When Ca4OF6 (P42/nmc) is calculated with r2SCAN, the volume is 14.4 Å³/atom. When Sc₂Ti₂O₇ (Fd3̄m) is calculated with r2SCAN+rVV10, the volume is 10.6 Å³/atom. We ran r2SCAN on Zr₄Al₂S (C2/m) and found that its volume is 20.0 Å³/atom. When Ni₃C (R3̄c) is calculated with r2SCAN, the volume is 9.6 Å³/atom. When ZrNi₄Zn (F4̄3m) is calculated with r2SCAN, the volume is 12.6 Å³/atom. We ran vdW-DF3-opt2 on SnTe2 (P-3m1) and found that its volume is 31.1 Å³/atom. We ran HSE06 on CdGaSbS (R3m) and found that its volume is 27.3 Å³/atom. We ran r2SCAN on K₃Ca(BO₃)₂ (C2/m) and found that its volume is 14.8 Å³/atom.